{"compound": "amorphous SiO₂ with a surface OH density of 4.1 nm⁻²", "system": "Nb atom (bonded to 5 Cl, and to O of the surface) of intact adsorbed NbCl5, adsorption density 0.69 nm⁻²", "method": "r²SCAN ΔSCF on r²SCAN+rVV10 geometries", "remark": "not checked against measurements; one small patch, and a learned potential made the glass; the surface is metastable, as it has a lower form; less sure for a transition metal in a compound", "core-level Nb 3d5/2 binding-energy shift (relative to Nb bonded to 5 Cl in gaseous NbCl5) [eV]": -0.91, "initial-state part of the Nb 3d5/2 shift (relative to Nb bonded to 5 Cl in gaseous NbCl5) [eV]": -0.24, "final-state (screening) part of the Nb 3d5/2 shift (relative to Nb bonded to 5 Cl in gaseous NbCl5) [eV]": -0.67}
{"compound": "InMe3 adsorbed on a free monolayer of h-BN", "system": "not dissociated, surface concentration 0.74E14 cm-2", "method": "HSE06-D3//r²SCAN+rVV10", "remark": "not checked against measurements", "adsorption energy (negative if bound) [eV]": -0.61}
{"compound": "amorphous In-Ga-Zn-O (In:Ga:Zn = 2:1:2)", "system": "H atom (neighbours Zn at 1.57 Å (which has 3 O), Zn at 1.74 Å (3 O); nearest O at 2.23 and 2.72 Å) at an O vacancy holding one H (charge -1; as H on metal; the missing O was bonded to 1 In, 1 Ga and 2 Zn; nearest metals Ga at 1.5 Å, In at 1.9 Å, Zn at 2.2 Å, In at 3.0 Å and In at 3.6 Å)", "method": "HSE06 on r²SCAN geometries", "remark": "such values missed their lab check, which had only other elements; a learned potential made the glass; metals trap two of the electrons, and in HSE06 such forms are almost never as stable as charge +1", "quadrupole coupling C_Q of ²H [MHz]": 0.067, "field-gradient asymmetry η": 0.60}
{"compound": "aqueous-phase deprotonation [Ru(C₂H₈N₂)(H₂O)₄]³⁺ → [Ru(C₂H₈N₂)(OH)(H₂O)₃]²⁺ + H⁺", "system": "ligand, in any protonation state: ethylenediamine", "method": "r²SCAN-D4/SMD//B3LYP-D4 with 12 explicit outer waters", "remark": "the same calculation in ωB97M-V/SMD missed its lab check; the method's mean absolute error on like measurements is 2.6 log units", "pKa at 25 °C": -0.7}
{"compound": "InGaZnO₄ in the amorphous phase", "system": "O atom (bonded to 3 In and 1 Zn; 3.35 Å from the defect) at interstitial H (charge -1; as a hydroxyl; nearest metals Ga at 2.4 Å, In at 2.6 Å, Ga at 2.7 Å, Zn at 2.8 Å and In at 3.3 Å)", "method": "r²SCAN", "remark": "not checked against measurements; a learned potential made the glass; it may ionize in a larger cell; metals trap two of the electrons, and in HSE06 such forms are almost never as stable as charge +1; without the cell's charged background, about 0.2 eV higher per unit of positive charge; with the core hole its sign may differ", "initial-state O 1s binding-energy shift (relative to its element's mean in the defect-free film) [eV]": 0.06, "initial-state O 1s binding-energy shift (relative to the same atom without the defect) [eV]": -0.21}
{"compound": "freestanding (110)-oriented monoclinic Hf₀.₅Zr₀.₅O₂ (P21/c) thin film with a thickness of 8 cation layers", "system": "Hf and Zr planes interleaved one by one, 2×1 periodic cell, both faces bare", "method": "r²SCAN+rVV10", "remark": "not checked against measurements", "mean bond length in cation layer 1 (counted from the face with the higher vacuum level) [Å]": 2.070, "mean bond length in cation layer 2 (counted from the face with the higher vacuum level) [Å]": 2.129, "mean bond length in cation layer 3 (counted from the face with the higher vacuum level) [Å]": 2.125, "mean bond length in cation layer 4 (counted from the face with the higher vacuum level) [Å]": 2.131, "mean bond length in cation layer 5 (counted from the face with the higher vacuum level) [Å]": 2.131, "mean bond length in cation layer 6 (counted from the face with the higher vacuum level) [Å]": 2.125}
{"compound": "Ni₂Al₃", "space_group": "No. 164", "system": "V_Ni–H complex", "method": "r²SCAN", "remark": "not checked against measurements", "log10 of the vacancies per host atom needed to trap half of the H (100 °C)": -5.4, "log10 of the vacancies per host atom needed to trap half of the H (400 °C)": -3.3, "log10 of the vacancies per host atom needed to trap half of the H (800 °C)": -2.4}
{"compound": "a Si dangling bond (backed by three O) with added F near the interface of nitrided SiO2 on Si(001)", "system": "5.9 Å into the amorphous SiO2 from interface 1", "method": "r²SCAN", "remark": "one site in one model; the site was built around H, so may be tight; a lower structure may be missing; not checked against measurements", "binding energy (positive if bound) relative to interstitial F 5.5 Å into the amorphous SiO2 (Fermi level at the VBM of Si) [eV]": 3.97, "binding energy (positive if bound) relative to interstitial F 5.5 Å into the amorphous SiO2 (Fermi level at mid-gap of Si) [eV]": 3.59, "binding energy (positive if bound) relative to interstitial F 5.5 Å into the amorphous SiO2 (Fermi level at the CBM of Si) [eV]": 3.21}